Computed values

compound  system  method  shortest distance from the molecule's Mo to an inhibitor's N [Å]  height of the precursor's Mo above the undisturbed layer's top heavy atom [Å]  net Bader charge of the adsorbed molecule [e]
clean TiN(100)  MoCl5 adsorbed on a full inhibitor layer of 1,2,4-triazole (bound by triazole → C2H2N3* + ½ H2; 5.6 per nm²), 1.78 nm² of surface per supercell  r2SCAN+rVV10  2.28  2.2  -0.05